Calculated properties

## Ni4ReSc in F-43m, #216
DFT-HSE06 results
average DOS within approximately ±0.2 eV of the Fermi level: 0.563 states/eV per atom
spin polarisation in the vicinity of the Fermi level: -57.84 %
highest spin moment of any atom: 1.850 μB

## SrAuSn2Si in I4mm
HSE12s results
calculated band gap: 0.0 eV

## RbAu3Si in R3m, +1% biaxial strain in the (11-20) plane
HISS results
calculated smallest direct gap: 0.265 eV
strain energy per atom: 1.363 meV atom⁻¹
mean in-plane stress (negative in compression): 0.931 GPa

## ilmenite-type calcium metaplumbate
DFT (LDA) results
remark: doubtful
m_h* (harmonic average over directions): 2.226 mₑ